Computed values

When SrHBr2 (#6) is calculated with PET-OMAD-S+D3(BJ) (machine-learned potential), the K_0 is 26 GPa.
When RuRhCo (P3m1) is calculated with HSE06 (remark: doubtful: the cells may be in different spin or electronic states, so their differences needn't come from the stated change), the electronic density of states near the Fermi level (within about 0.4 eV) is 0.729 states/eV per atom and the spin polarization ratio near the Fermi energy is -10.09 %.
Measurements on Nb4N3 (I4/mmm) find a = 4.386, c = 8.683 Å (γ). We ran PBEsol on tetragonal Nb4N3 and found that its lattice parameter a is 4.361 Å and its unit-cell parameter c is 8.585 Å.
When WV2IrO8 (#44) is calculated with r2SCAN, the electronic density of states near the Fermi level (within about 0.4 eV) is 0.228 states/eV per atom, the spin polarization ratio near the Fermi energy is 82.24 % and the maximum atom-resolved spin moment is 1.430 Bohr magnetons.
When HfO2 (phase not stated) is measured, the electron affinity is 2.5 eV. When the hafnium oxide(001) surface (#12) (8.1-Å-thick slab) is calculated with WC, the electron affinity (EA) is 3.7 eV.
We ran r2SCAN+SOC on the ScZnSn(010) surface (#62) (8.6-Å-thick slab) and found that its workfunction is 4.3 eV.
When Cr-site Cu in CaCrNiAs2 (#119) (site fraction 1/5) is calculated with r2SCAN (remark: doubtful), the energy of substitution is 0.7 eV.
When the Ca5Ag(101) surface (#123) (11.0-Å-thick slab) is calculated with r2SCAN+SOC, the electronic density of states near the Fermi level (within about 0.2 eV) is 1.184 states/eV per atom.
We ran HISS on an atomically thin sheet of ScClI2 (#12) (1 ML) and found that its E_vac − E_VBM is 7.4 eV.
We ran rVV10 on Sr2SCl2 (#12) and found that its K_0 is 24 GPa.
We ran PBEsol on ordered Pb2SnMgTe1.5S2.5 (#1) and found that its atomic volume is 27 Å^3/atom.
We ran r2SCAN on neutral B in an interstitial position in perovskite LiNiH3 (40-atom host supercell, chemical potentials taken from the elemental phases) (remark: doubtful) and found that its formation energy is 2.9 eV.
We ran HSE12s on neutral antisite Zn on the Rh sublattice in Ca2Rh3Zn (#166) (24-atom host supercell) and found that its electronic density of states near the Fermi level (within about 0.4 eV) is 0.401 states/eV per atom.
We ran LDA on the BaRhCu2(11-20) surface (#160) (6.4-Å-thick slab) and found that its workfunction is 2.9 eV.
We ran PBEsol on the neutral F self-interstitial in Rb2CaZnF6 (#225) (40-atom host supercell) and found that its net spin magnetisation per cell is 1 Bohr magnetons and its maximum atom-resolved spin moment is 0.466 Bohr magnetons.
We ran r2SCAN on the WMo2O6(001) surface (#136) (4.0-Å-thick slab) and found that its electronic density of states near the Fermi level (within about 0.2 eV) is 0.194 states/eV per atom.
When the (100) surface of Sr8Ca (I4/mmm) (12.4 Å film) is calculated with PBEsol, the workfunction is 2.6 eV.
We ran LDA on neutral antisite Ag on the Ni sublattice (6-fold site) in AgNi5Se8 (#119) (28-atom host supercell, chemical potentials taken from the elemental phases) (remark: doubtful: it includes the strain energy of another functional's geometry) and found that its formation energy is 1.0 eV.
We ran PBEsol on Al-site In in MoSi2-type Au2Al (site fraction 1/9) and found that its energy of substitution is 0.9 eV.
We ran HSE06 on Ge-site Sn in MgAg2GeS4 (#31) (site fraction 1/4) and found that its energy of substitution is 0.0 eV.
We ran SevenNet-l3i5 (machine-learned potential) on the (11-20) surface of FeIr2Pd (R-3m) (4.0 Å film) and found that its surface formation energy is 1.6 J/m^2.
We ran HSE06 on IrB3 (#194) and found that its electronic density of states near the Fermi level (within about 0.4 eV) is 0.311 states/eV per atom.
When the (10-10) surface of Ti3Nb3GeSi2 (P-62m) (17.7 Å film) is calculated with PBEsol, the electronic density of states near the Fermi level (within about 0.2 eV) is 0.725 states/eV per atom.
We ran rev-vdW-DF2 on Ru2Si (#62) and found that its electronic density of states near the Fermi level (within about 0.4 eV) is 0.785 states/eV per atom.
We ran SevenNet-0 (machine-learned potential) on PtAg3HgCu3 (#47) and found that its K_0 is 111 GPa.
When In-site Hg in 3R-silver indium oxide (site fraction 1/7) is calculated with HSE06, the energy of substitution is 5.2 eV.
We ran r2SCAN+rVV10 on manganese(II) fluorosulfate (#147) and found that its lattice parameter a is 5.098 Å and its unit-cell parameter c is 6.666 Å.
When a (001) thin film of La2SnO (roughly 9 angstroms thick, using the ordered phase's crystallographic axes, outermost lanthanum atoms replaced by yttrium) is calculated with PBEsol, the workfunction is 3.8 eV.
When the La3Pd6Zn2Al(10-10) surface (#164) (9.8-Å-thick slab) is calculated with HSEsol, the workfunction is 3.5 eV.
We ran optB86b-vdW+SOC on Ag2MoBr6 (#148) and found that its electronic density of states near the Fermi level (within about 0.2 eV) is 0.532 states/eV per atom, its maximum atom-resolved spin moment is 1.805 Bohr magnetons and its maximum magnitude of the site-projected orbital moment is 0.065 Bohr magnetons.
When TaSnSe2 (#187) is calculated with MACE-MPA-0 (machine-learned potential), the softest optical mode frequency at q = 0 (negative if unstable) is 26.41 cm⁻¹.
We ran r2SCAN+D4+SOC on the (0001) surface of Au7Ag2 (P-31m) (14.2 Å film) and found that its electronic density of states near the Fermi level (within about 0.2 eV) is 0.278 states/eV per atom.